DFT results

At the r2SCAN+rVV10 level, a loss peak (mostly the bend of OH bonded to Si) in the infrared difference spectrum (after less before, reacting groups only, field normal to the surface, 20 cm-1 line width) of the step O-Hf(C5H5)(NMe2)2* → O-HfH(C5H5)(NMe2)* + MeN=CH2 (earlier: HfCp(NMe2)3 binds at O-H and loses NMe2 as HNMe2) on α-cristobalite SiO₂(101) with a single-silanol density of 4.9 nm⁻² (slab model with a cell area of 1.6 nm²) (remark: not checked against measurements; the product may have lower forms) shows an infrared intensity lost (per cell, as that of one line of the same height) of 38 km/mol.
According to r2SCAN+rVV10, a loss peak (mostly the antisymmetric N-H stretch of NH2 bonded to Si) in the infrared difference spectrum (after less before, reacting groups only, field normal to the surface, 20 cm-1 line width) of the step N-H* + MoO2Cl2 → N-MoO2Cl* + HCl on Si(100)-2×1 saturated with one NH₂ and one H per dimer (NH₂ groups aligned on one side of the row) (slab model with a cell area of 1.2 nm²) (remark: not checked against measurements; this method's intensities are noisy on Si and Ge, and weak ones by twofold or more; the product may have lower forms) has an infrared intensity lost (per cell, as that of one line of the same height) of 2.1 km/mol.
According to r2SCAN+rVV10, a loss peak (mostly the antisymmetric N-H stretch of weakly hydrogen-bonded NH2 bonded to Si) in the infrared difference spectrum (after less before, reacting groups only, field normal to the surface, 20 cm-1 line width) of the step N-H* + SiMe3Cl → N-SiMe3* + HCl on β-Si₃N₄(0001) with 6.0 NH₂/nm² and 6.0 NH/nm² (slab model with a cell area of 1.5 nm²) (remark: not checked against measurements; the product may have lower forms) has an infrared intensity lost (per cell, as that of one line of the same height) of 6.3 km/mol.